First-principles data

## HfZr4Se5Te5 [P3m1]
SCAN+rVV10 results
D(E) averaged from about 0.4 eV below to about 0.4 eV above EF: 0.225 states/eV per atom

## Zr₃Ru₃Si₂Ge [No. 190]
HSE06 results
D(E) averaged from about 0.4 eV below to about 0.4 eV above EF: 0.353 states/eV per atom

## TaWMo2Co12 [P-6m2]
optPBE-vdW results
D(E) averaged from about 0.4 eV below to about 0.4 eV above EF: 0.916 states/eV per atom
spin polarization P close to the Fermi level: -3.99 %
largest on-site spin moment: 0.348 Bohr magnetons

## Cd₂FeO₃Cl [No. 129]
r2SCAN+D3(BJ) results
D(E) averaged from about 0.4 eV below to about 0.4 eV above EF: 0.144 states/eV per atom
spin polarization P close to the Fermi level: -41.60 %
largest on-site spin moment: 3.941 Bohr magnetons

## LuNi₆Se₈ [No. 225]
BLYP results
D(E) averaged from about 0.4 eV below to about 0.4 eV above EF: 0.690 states/eV per atom

## ordered Mo₀.₅W₀.₅Si₂ [No. 129], (001) biaxial strain, ε = -1%
r2SCAN+rVV10 results
D(E) averaged from about 0.4 eV below to about 0.4 eV above EF: 0.087 states/eV per atom

## FeCoPd₄Ni₅ [No. 8], (001)-plane biaxial strain: +3%, cell clamped out of plane
BEEF-vdW results
D(E) averaged from about 0.4 eV below to about 0.4 eV above EF: 1.144 states/eV per atom
spin polarization P close to the Fermi level: -66.20 %
largest on-site spin moment: 2.993 Bohr magnetons

## LaY₃Si₄ [No. 38], Amm2 chemical order, 50% hetero-pairs
HSE06 results
D(E) averaged from about 0.4 eV below to about 0.4 eV above EF: 0.530 states/eV per atom

## C₁₂H₁₂Br₂Cl₂AuN₂ [No. 2], uniaxially strained by -1.2% along [100]
r2SCAN+rVV10 results
D(E) averaged from about 0.4 eV below to about 0.4 eV above EF: 0.091 states/eV per atom
energy relative to the unstrained structure: 0.063 meV atom⁻¹
axial stress under uniaxial loading (tensile positive): -0.133 GPa

## ZrNb₆C₂N₅ [No. 44]
PBEsol results
D(E) averaged from about 0.4 eV below to about 0.4 eV above EF: 0.422 states/eV per atom

## LaY₂ScP₄ [No. 10]
r2SCAN results
D(E) averaged from about 0.4 eV below to about 0.4 eV above EF: 0.096 states/eV per atom

## Ca2FeRh3 [R-3m]
N12 results
remark: not the ground state
D(E) averaged from about 0.4 eV below to about 0.4 eV above EF: 1.072 states/eV per atom
largest on-site spin moment: 2.507 Bohr magnetons

## CuRh₂S₄ [No. 227], lattice fixed to that of CuRh₂Se₄
PBEsol results
D(E) averaged from about 0.4 eV below to about 0.4 eV above EF: 0.635 states/eV per atom

## ScTiHf₂Pd₁₂ [No. 139], uniaxially strained by -1.5% along [100]
WC results
D(E) averaged from about 0.4 eV below to about 0.4 eV above EF: 0.162 states/eV per atom

## Cd5Zn2Se3Te4 [Imm2]
PBEsol results
D(E) averaged from about 0.4 eV below to about 0.4 eV above EF: 0.342 states/eV per atom

## ordered Si₁.₅Sn₀.₅C [No. 156]
HSE06 results
D(E) averaged from about 0.4 eV below to about 0.4 eV above EF: 0.074 states/eV per atom
Voigt–Reuss–Hill shear modulus: 89.33 GPa
E_Hill: 219.3 GPa
C11: 246.3 GPa
C12: 77.88 GPa
C13: 55.44 GPa